DFT results

Formula, Symmetry, Case, Functional, Remark, Result
TaPd, "P4/nmm, tetragonal", -, revTPSS, -, electronic density of states near the Fermi level (within about 0.4 eV) 0.600 states/eV per atom
HfZrTi2Ge8, Pmm2, 2 + 2 superlattice, DFT-LDA, "doubtful: the k-mesh, or the interpolation on it, may be too coarse", electronic density of states near the Fermi level (within about 0.4 eV) 0.347 states/eV per atom
Ta4ReWMn2, "Pmm2, orthorhombic", -, DFT (PBEsol), -, electronic density of states near the Fermi level (within about 0.4 eV) 0.492 states/eV per atom
Fe3CoPdPt, P2/m, 2 + 2 superlattice, DFT (PBEsol), -, electronic density of states near the Fermi level (within about 0.4 eV) 0.730 states/eV per atom; spin polarization near the Fermi level -38.68 %; largest atomic spin magnetic moment 2.842 Bohr magnetons
V3Cr3Sn2, "R32, rhombohedral", "m/n superlattice, m = 1, n = 1", DFT (r2SCAN), -, electronic density of states near the Fermi level (within about 0.4 eV) 0.669 states/eV per atom
AlB2, "P6/mmm, hexagonal", -, PBEsol+SOC, -, electronic density of states near the Fermi level (within about 0.4 eV) 0.124 states/eV per atom
Cd2TeSSe4, C2/m, 1 + 1 superlattice, v2-sregTM, -, electronic density of states near the Fermi level (within about 0.4 eV) 0.162 states/eV per atom
TaNbTe4, "P3m1, trigonal", "m/n superlattice, m = 2, n = 2", DFT-LDA, -, electronic density of states near the Fermi level (within about 0.4 eV) 0.773 states/eV per atom
TaNbN2, "Pmma, orthorhombic", "m/n superlattice, m = 1, n = 1", HISS, -, electronic density of states near the Fermi level (within about 0.4 eV) 0.109 states/eV per atom
TaN, "P63/mmc, hexagonal", -, HISS, -, electronic density of states near the Fermi level (within about 0.4 eV) 0.099 states/eV per atom
WC-type TaC, "P-6m2, hexagonal", -, optB88-vdW, -, electronic density of states near the Fermi level (within about 0.4 eV) 0.747 states/eV per atom
CuNiO2, Pmmm, 3 + 3 superlattice, PBEsol+U, -, electronic density of states near the Fermi level (within about 0.4 eV) 0.303 states/eV per atom